{"formula": "boron nitride", "sg": "No. 187", "case": "two-dimensional crystal, 1 layer", "xc": "DFT-PBEsol", "CBM effective mass [mₑ]": 0.93}
{"formula": "Zn4SiGe3N8", "sg": "No. 1", "xc": "PBE+D3(BJ)", "CBM effective mass [mₑ]": 0.21}
{"formula": "WMoS2Se2", "sg": "No. 8", "xc": "PBE+D3(BJ)", "CBM effective mass [mₑ]": 0.55}
{"formula": "CaPbMg4S6O24", "sg": "No. 147", "xc": "DFT-r2SCAN", "remark": "doubtful", "CBM effective mass [mₑ]": 3.91}